{"formula": "Ni4AgNb", "sg": "F-43m, cubic", "xc": "PET-OMat-S (machine-learned potential)", "remark": "without LO-TO splitting", "highest Γ-point phonon frequency [cm-1]": 390}
{"formula": "In2PtLi", "sg": "Fm-3m, cubic", "xc": "WC", "average volume per atom [Å^3/atom]": 17}
{"formula": "PdPt2Fe", "sg": "P4/mmm, tetragonal", "xc": "HSE06", "remark": "not the ground state", "C13 [GPa]": 180.5, "C33 [GPa]": 256.9, "C44 [GPa]": 89.02, "largest local spin magnetic moment μ_spin [Bohr magnetons]": 3.599, "Poisson's ratio (Hill)": 0.379, "polycrystalline longitudinal sound velocity [km s⁻¹]": 4.280}
{"formula": "kesterite SnZnAg2Te4", "xc": "SevenNet-l3i5 (machine-learned potential)", "average volume per atom [Å^3/atom]": 33}
{"formula": "ZnMg3Se4", "sg": "Amm2, orthorhombic", "xc": "r2SCAN", "average volume per atom [Å^3/atom]": 27}
{"formula": "CoBi2O6", "sg": "P-31m", "case": "+1.6% uniaxial strain along [0001]", "xc": "r2SCAN", "magnetic moment [μB/atom]": 0.3}
{"formula": "Ba4Au2AsP", "sg": "P2/m", "xc": "r²SCAN+D3(BJ)-ATM", "average volume per atom [Å^3/atom]": 37}
{"formula": "K2SiGeH6", "sg": "Pm, monoclinic", "xc": "PBEsol+D3", "average volume per atom [Å^3/atom]": 15}